formula	space group	case	method	result	expt.
ScNiGa5	P4/mmm	-	DFT-r2SCAN	lattice constant a 4.140 Å; lattice constant c 6.516 Å; density 6.724 g/cm³; mean distance to the nearest neighbour 2.561 Å	-
In2Al5As4Sb3	R3m	-	DFT-r2SCAN	lattice constant a 4.245 Å; lattice constant c 73.02 Å; density 4.502 g/cm³; mean distance to the nearest neighbour 2.536 Å	-
4H-zinc monosulfide	-	at 2.5 GPa	DFT-r2SCAN	lattice constant a 3.770 Å; lattice constant c 12.34 Å; density 4.260 g/cm³; mean distance to the nearest neighbour 2.310 Å; shortest distance from S to its first shell of neighbours 2.309 Å; longest distance from S to its first shell of neighbours 2.314 Å	ZnS (4H, P63mc) at ambient pressure: a = 3.82, c = 12.48 Å; ZnS (phase not stated) at ambient pressure: density 4.09 g/cm³ (Irtran 2)
Nb3W4Mo	P4/mmm	-	DFT-r2SCAN	lattice constant a 3.208 Å; lattice constant c 12.86 Å; density 13.93 g/cm³; mean distance to the nearest neighbour 2.770 Å	-
monoclinic ZnCd2C3N6	C2/m, #12	-	DFT-r2SCAN	lattice constant a 5.966 Å; lattice constant b 10.34 Å; lattice constant c 5.173 Å; density 4.622 g/cm³; mean distance to the nearest neighbour 1.497 Å; β of the conventional cell 112.5 °	-
orthorhombic ordered W0.5Mo0.5Pt	Cmmm, #65	-	DFT-r2SCAN	lattice constant a 5.426 Å; lattice constant b 8.272 Å; lattice constant c 2.712 Å; density 18.28 g/cm³; mean distance to the nearest neighbour 2.712 Å	-
AlN (aluminium nitride)	-	-2.4% biaxial strain in the (11-20) plane	DFT-r2SCAN	lattice constant a 3.062 Å; lattice constant c 4.856 Å; density 3.384 g/cm³; mean distance to the nearest neighbour 1.863 Å; shortest distance from Al to its first shell of neighbours 1.863 Å; longest distance from Al to its first shell of neighbours 1.875 Å	unstrained AlN (P63mc): density 3.3 g/cm³ (ceramic, AlN > 97%); unstrained AlN (hcp, P63mc): a = 3.11, c = 4.975 Å
monoclinic BaSiSe3	C2/m, #12	-	DFT-HSE06	lattice constant a 11.53 Å; lattice constant b 9.413 Å; lattice constant c 5.444 Å; density 4.537 g/cm³; mean distance to the nearest neighbour 2.465 Å; β of the conventional cell 94.37 °	-
Rb2PdO2	Immm	-	DFT-r2SCAN	lattice constant a 3.203 Å; lattice constant b 6.210 Å; lattice constant c 9.029 Å; density 5.720 g/cm³; mean distance to the nearest neighbour 2.400 Å	-
β-MoGe2	I4/mmm	-0.8% uniaxial strain along [001]	DFT-r2SCAN	lattice constant a 3.324 Å; lattice constant c 8.125 Å; density 8.921 g/cm³; mean distance to the nearest neighbour 2.652 Å; shortest distance from Ge to its first shell of neighbours 2.631 Å; longest distance from Ge to its first shell of neighbours 2.752 Å	unstrained MoGe2 (β, I4/mmm): a = 3.313, c = 8.195 Å (X-ray diffraction); unstrained MoGe2 (β, MoSi2 type, I4/mmm): density 8.91 g/cm³ (calculated from X-ray cell)
monoclinic ordered Zr0.5Ti0.5Se2	P2/m, #10	-	r²SCAN+D3(BJ)	lattice constant a 6.088 Å; lattice constant b 3.669 Å; lattice constant c 6.360 Å; density 5.317 g/cm³; mean distance to the nearest neighbour 2.589 Å; mean distance from Se to its 3 nearest neighbours 2.621 Å	-
orthorhombic CdZn2Se3	Imm2, #44	at 1 GPa	DFT-r2SCAN	lattice constant a 4.071 Å; lattice constant b 12.27 Å; lattice constant c 5.814 Å; density 5.489 g/cm³; mean distance to the nearest neighbour 2.471 Å; shortest distance from Se to its first shell of neighbours 2.439 Å	-